| formula | system | method | remark | base-10 logarithm of the uptake rate on Cu(111) relative to SiO2 at 150 °C | base-10 logarithm of the uptake rate on Cu(111) relative to SiO2 at 250 °C |
|---|---|---|---|---|---|
| Cu(111) (clean) vs. a-SiO2 (4.1 OH nm⁻²) | initial uptake of (cyclopentadienyl)tris(dimethylamido)hafnium after the inhibitor bis(dimethylamino)dimethylsilane (100 Pa; a full layer wherever it stays), gas-phase precursor at a pressure of 10 Pa | transition-state theory on rev-vdW-DF2//r2SCAN+rVV10 (no better than guessing on published processes) | this method missed its lab check on sticking probabilities; first steps on ideal surfaces, not a film's selectivity; one patch of a glass that a learned potential made; the slab has a lower form; this approach missed its lab check on selectivity; uptake on Cu(111) may be too high; uptake on SiO2 is rough | 10.4 | 9.0 |